First-principles data

wurtzite zinc(II) oxide (P6$_{3}$mc), barium substituting for zinc, neutral | DFT-r2SCAN | separation between the barium atom and each of its 3 nearest oxygen atoms: 2.43 Å | force constant k of the Ba–O stretch (3 nearest O atoms): 5.8 eV/Å² | Ba–O distance (4th nearest O atom): 2.48 Å | Ba–O stretching force constant for the 4th nearest O atom: 4.7 eV/Å²